Calculated properties

Formula & Space group & System & Method & Remark & Result \\
\hline
Sr2Zn3InAl4 intermetallic & C222, no. 21 & - & PBEsol & - & D(E) averaged from about 0.4 eV below to about 0.4 eV above EF 0.323 states/eV per atom \\
Rb2CN2 & C2/m, no. 12 & neutral rubidium vacancy (VRb), calculated in a cell of 35 atoms & r2SCAN & - & average outward breathing displacement of the defect's nearest neighbours -0.047 Å; maximum displacement of a host atom from its unrelaxed position 1.654 Å \\
Pt5AlSn intermetallic & P4/mmm, no. 123 & - & LDA & - & D(E) averaged from about 0.4 eV below to about 0.4 eV above EF 0.520 states/eV per atom \\
TiAu4 & I4/m & (100) surface, 12.9 Å film & MS-B86bl & - & theoretical E_gap 0.0 eV \\
Ca2Pd2Ga intermetallic & C2/c, no. 15 & (100) face, 9.5 Å thick film & r2SCAN & - & D(E) averaged from about 0.2 eV below to about 0.2 eV above EF 0.456 states/eV per atom \\
In2AlGaS3Se & - & sheet & LDA & doubtful & directional harmonic mean hole mass ⟨1/mh*⟩⁻¹ 3.288 m_0 \\
strontium titanium oxide (SrTi4O8) & R-3m, no. 166 & lanthanum at the strontium position (LaSr), 1/4 substitution & r2SCAN & - & unit cell dimension a 5.895 Å; c-axis lattice parameter 17.89 Å; mean dopant–neighbour distance over the 6 closest atoms 2.479 Å; change in average atomic volume -0.821 % \\
barium aluminum indium oxide (Ba3AlInO6) & Cmcm, no. 63 & - & LDA & doubtful: it includes the strain energy of another functional's geometry & formation energy from the elements -2.9 eV/atom \\